Calculated properties

| Formula | Space group | Case | Theory | Remark | Result |
|---|---|---|---|---|---|
| half-Heusler MgCuSn | - | (110) slab, 8.8 Å film | GGA-PBE | - | average distance from each atom to its closest neighbor 2.666 angstrom; vertical distance between the film's topmost and bottommost nuclei 6.801 angstrom; smallest interatomic separation 2.624 angstrom |
| rhombohedral In2 S1 Se1 | #160 | ultrathin sheet, 2 layers | PBE+D3(BJ) | - | average distance from each atom to its closest neighbor 2.593 angstrom; z$_{max}$ − z$_{min}$ of the atomic positions 13.46 angstrom; mean interlayer d-spacing 8.187 angstrom |
| cubic Mg$_2$Sn | - | (111) slab, 7.8 Å film | GGA-PBEsol | - | average distance from each atom to its closest neighbor 2.859 angstrom; vertical distance between the film's topmost and bottommost nuclei 5.269 angstrom; smallest interatomic separation 2.813 angstrom |
| FePtNi2 | Pmmm | (110) surface, 4.2 Å film | GGA-PBEsol | - | average distance from each atom to its closest neighbor 2.446 angstrom; vertical distance between the film's topmost and bottommost nuclei 2.198 angstrom; smallest interatomic separation 2.414 angstrom |
| tetragonal Cu1 O1 | #131 | (101) slab, 7.6 Å film | GGA-PBEsol | - | average distance from each atom to its closest neighbor 1.856 angstrom; vertical distance between the film's topmost and bottommost nuclei 6.058 angstrom; smallest interatomic separation 1.819 angstrom |
| orthorhombic Hf1 O4 Zr1 | #59 | (100) slab, 5.4 Å film | GGA-PBEsol | - | average distance from each atom to its closest neighbor 2.062 angstrom; vertical distance between the film's topmost and bottommost nuclei 3.807 angstrom; smallest interatomic separation 2.021 angstrom |
| TiMn2Sn | Ama2 | (100) surface, 6.6 Å film | GGA-PBEsol | - | average distance from each atom to its closest neighbor 2.487 angstrom; vertical distance between the film's topmost and bottommost nuclei 4.967 angstrom; smallest interatomic separation 2.378 angstrom |
| orthorhombic Bi1 Cl4 Tl1 | #65 | (010) slab, 5.1 Å film | GGA-PBEsol | - | average distance from each atom to its closest neighbor 2.769 angstrom; vertical distance between the film's topmost and bottommost nuclei 3.614 angstrom; smallest interatomic separation 2.693 angstrom |
| Ta2Nb2CN3 | C2/m | (010) surface, 4.5 Å film | GGA-PBEsol | - | average distance from each atom to its closest neighbor 2.024 angstrom; vertical distance between the film's topmost and bottommost nuclei 2.947 angstrom; smallest interatomic separation 1.980 angstrom |
| orthorhombic Ge1 O4 Si1 | #65 | (100) slab, 6.1 Å film | GGA-PBE | - | average distance from each atom to its closest neighbor 1.765 angstrom; vertical distance between the film's topmost and bottommost nuclei 5.878 angstrom; smallest interatomic separation 1.682 angstrom |
| Sc1 Se1 | - | slab cut parallel to the (001) plane, about 8 Å thick, with Mn for the outermost Sc | GGA-PBEsol | - | average distance from each atom to its closest neighbor 2.610 angstrom; z$_{max}$ − z$_{min}$ of the atomic positions 5.528 angstrom; nearest-neighbor distance between a substituted site and the rest of the film 2.515 angstrom |
| 9R-ZnS | #160 | (11$\bar{2}$0) slab, 5.6 Å film | DFT-LDA | - | average distance from each atom to its closest neighbor 2.242 angstrom; vertical distance between the film's topmost and bottommost nuclei 4.022 angstrom; smallest interatomic separation 2.214 angstrom |
| orthorhombic B2 Cr1 W1 | #38 | (010) slab, 9.1 Å film | DFT-LDA | doubtful | average distance from each atom to its closest neighbor 1.979 angstrom; vertical distance between the film's topmost and bottommost nuclei 7.541 angstrom; smallest interatomic separation 1.721 angstrom |
| orthorhombic Mo1 W1 | #47 | (001) slab, 6.7 Å film | GGA-PBEsol | - | average distance from each atom to its closest neighbor 2.661 angstrom; vertical distance between the film's topmost and bottommost nuclei 4.341 angstrom; smallest interatomic separation 2.642 angstrom |
| rock-salt SrS | - | (001) slab, 12.0 Å film | GGA-PBEsol | - | average distance from each atom to its closest neighbor 2.953 angstrom; vertical distance between the film's topmost and bottommost nuclei 8.966 angstrom; smallest interatomic separation 2.929 angstrom |
| monoclinic Al3 Ga2 P5 | #8 | (010) slab, 3.9 Å film | r2SCAN meta-GGA | - | average distance from each atom to its closest neighbor 2.277 angstrom; vertical distance between the film's topmost and bottommost nuclei 2.304 angstrom; smallest interatomic separation 2.273 angstrom |